formula; symmetry; system; experimental value; functional; remark; calculated band gap [eV]
Ag₂FeSe₂O₆; R3̄m; -; -; r²SCAN; not the ground state; 0.00
Ni₂Cu₇; P3̄1m; -; -; mBEEF; -; 0.00
Ga₄Al₂AsSb₅; C2; +1% (001) biaxial strain; -; M06-2X; -; 3.26
CrFe₃; P6₃/mmc; -; -; v2-sregTM; doubtful; 0.00
Cs2SnF2Br2Cl2; Fmmm; on the lattice of Cs2GeF2Br2Cl2; -; BLYP; -; 2.75
Fe5Ge2; Ibam; +2% biaxial strain in the (001) plane; -; PBEsol+DMFT; -; 0.00
MgGa₂SSe₃; P1; uniaxially strained by +1% along [001]; -; r2SCANh; -; 3.14
Rb₄WO₅; I4; in the unit cell of Cs₄WO₅; -; DD-PBE0; -; 5.36
As₂SSe₂; C2/m; at p = 1 GPa; As2SSe2 (amorphous) at ambient pressure: optical gap = 1.62 eV (298 K, photon energy where absorption coefficient is about 8 cm-1, optical transmission); r2SCAN+D3(BJ); -; 0.79
NaGeBiTe₃; P3m1; -; -; DD-r2SCANH; -; 1.35
CdZn₂Se₂Te; P3m1; -; -; r2SCAN0; -; 1.72
Ni10SnSiSe4; Cmmm; -; -; LDA; -; 0.00